Pt3GeS4 [#25], in the Ni3GeS4 lattice
functional: AM05
DOS near EF (about ±0.2 eV): 0.462 states/eV per atom

CuAl [#63]
functional: PBEsol
DOS near EF (about ±0.2 eV): 0.261 states/eV per atom
avg. Fermi velocity vF: 10.69 10⁵ m/s

Cr3Si-type Nb3Si, +2.4% biaxial strain parallel to (111), zero out-of-plane strain
functional: rSCAN
DOS near EF (about ±0.2 eV): 1.325 states/eV per atom

K2MgCoH6 [#164], pressure: 7.5 GPa
functional: r2SCAN
DOS near EF (about ±0.2 eV): 0.287 states/eV per atom

WCu2Al [P4/mmm]
functional: PBEsol
DOS near EF (about ±0.2 eV): 0.251 states/eV per atom
avg. Fermi velocity vF: 6.837 10⁵ m/s
polycrystalline shear modulus in the Voigt-Reuss-Hill approximation: 87.23 GPa
Young's modulus E in the Hill approximation: 227.1 GPa
elastic tensor component C11: 311.8 GPa
elastic tensor component C12: 129.5 GPa

Sc2CoSnGe [C2/m]
functional: optB88-vdW
DOS near EF (about ±0.2 eV): 0.613 states/eV per atom

GeBiGaTe4, 2D slab
functional: LDA
DOS near EF (about ±0.2 eV): 0.221 states/eV per atom

V2Ni3Pd3 [Fmmm], on the lattice of V2Pd3Au3
functional: WC
DOS near EF (about ±0.2 eV): 1.588 states/eV per atom
electron spin polarization in an energy window around EF: 89.66 %
largest single-site spin moment (m_max): 1.886 μ_B

PtZn8 [#139], (001) plane strained biaxially by -1%
functional: r2SCAN
DOS near EF (about ±0.2 eV): 0.241 states/eV per atom
mean biaxial stress (tension positive): -1.302 GPa

NbPd2 [#71], pressure: 3 GPa
functional: HSE12s
DOS near EF (about ±0.2 eV): 0.479 states/eV per atom
avg. Fermi velocity vF: 6.757 10⁵ m/s

TiAl5TaRe2 [#8], in the TiAl5TaMn2 lattice
functional: PBEsol
DOS near EF (about ±0.2 eV): 0.500 states/eV per atom

Hf2Co6C [#225]
functional: WC
remark: doubtful: the run may have ended in a false, metastable or unconverged electronic or spin state
DOS near EF (about ±0.2 eV): 0.964 states/eV per atom
largest single-site spin moment (m_max): 0.000 μ_B

ordered MnAl0.5Ga0.5 [#123]
functional: PBEsol
DOS near EF (about ±0.2 eV): 0.886 states/eV per atom
avg. Fermi velocity vF: 2.563 10⁵ m/s
electron spin polarization in an energy window around EF: -75.02 %
largest single-site spin moment (m_max): 1.818 μ_B
orbital magnetic moment μL of the most magnetic species: 0.032 μ_B

GaCoF6 [#148], [0001] axis strained uniaxially by +0.75%
functional: r2SCAN
remark: doubtful: the run may have ended in a false, metastable or unconverged electronic or spin state
DOS near EF (about ±0.2 eV): 0.647 states/eV per atom

ordered Hf0.5Zr0.5TiCrRu [#115]
functional: PBEsol
DOS near EF (about ±0.2 eV): 1.011 states/eV per atom
electron spin polarization in an energy window around EF: -58.68 %
polycrystalline shear modulus in the Voigt-Reuss-Hill approximation: 73.69 GPa
Young's modulus E in the Hill approximation: 193.4 GPa
elastic tensor component C11: 266.5 GPa
elastic tensor component C12: 142.6 GPa

PtCoO2 delafossite, [0001] axis strained uniaxially by -1.5%
functional: PBEsol
DOS near EF (about ±0.2 eV): 0.152 states/eV per atom
avg. Fermi velocity vF: 6.763 10⁵ m/s
strain energy Es: 3.999 meV per atom
σ (uniaxial, tension positive): -8.619 GPa

Ti4FeAl5 [#123], in the Mn4FeAl5 lattice
functional: MN15-L
DOS near EF (about ±0.2 eV): 0.684 states/eV per atom

Nb2GeSe2 [#166]
functional: OFR2
DOS near EF (about ±0.2 eV): 0.531 states/eV per atom

TaW2S4Se2 [P3m1], +0.75% biaxial strain in the (0001) plane
functional: r²SCAN+D3(BJ)
DOS near EF (about ±0.2 eV): 0.271 states/eV per atom
strain energy Es: 1.757 meV per atom
mean biaxial stress (tension positive): 1.976 GPa

Ni3P2 [#127], pressure: 6 GPa
functional: revTPSS
DOS near EF (about ±0.2 eV): 0.257 states/eV per atom

WC [Fm-3m]
functional: r2SCAN
DOS near EF (about ±0.2 eV): 0.513 states/eV per atom

MoSe2 [R-3m]
functional: LDA
DOS near EF (about ±0.2 eV): 0.379 states/eV per atom

Mn2Al [#139], (110) plane strained biaxially by +1%
functional: PBEsol
DOS near EF (about ±0.2 eV): 0.876 states/eV per atom
avg. Fermi velocity vF: 2.175 10⁵ m/s
strain energy Es: 3.019 meV per atom
mean biaxial stress (tension positive): 4.259 GPa

NbNi5 [#216], pressure: 6 GPa
functional: rev-vdW-DF2
DOS near EF (about ±0.2 eV): 0.739 states/eV per atom